Calculations on Sn2HfSiO8 in Cmmm with LDA yield an electron effective mass of 0.31 m_e. With LDA (VWN), we obtain for lithium aluminum telluride in P$\bar{3}$m1 an electron effective mass of 0.27 m_e. With SOGGA, we obtain for KAgZn$_{3}$S$_{4}$ in Cm an electron effective mass of 0.19 m_e. With HSE06, we obtain for SnPb$_{2}$SiO$_{8}$ in Immm an electron effective mass of 0.19 m_e. Calculations on Rb$_{3}$Na$_{3}$As$_{2}$ in R$\bar{3}$m with r²SCAN yield an electron effective mass of 0.13 m_e. With rVV10, we obtain for BiSbTe$_{5}$ in Cm (remark: doubtful: the gap is so narrow that the bands may be inverted) an electron effective mass of 0.18 m_e. Calculations on MgAgGaTe$_{3}$ in Cm with HLE16 yield an electron effective mass of 0.20 m_e. With r²SCAN+D3(BJ)-ATM, we obtain for YGe$_{2}$TaO$_{8}$ in I$\bar{4}$ an electron effective mass of 1.70 m_e. With r²SCAN+D4, we obtain for BaSrPF in P4/nmm an electron effective mass of 0.71 m_e. Calculations on MgZnO$_{2}$ in R3m (+2% biaxial strain parallel to (0001), zero out-of-plane strain) with WC yield an electron effective mass of 0.23 m_e. Calculations on SnBeSeTe in P63mc with PBEsol (remark: doubtful: the gap is so narrow that the bands may be inverted) yield an electron effective mass of 0.43 m_e. With r²SCAN+rVV10, we obtain for K$_{2}$AuAs in Cmcm an electron effective mass of 0.29 m_e.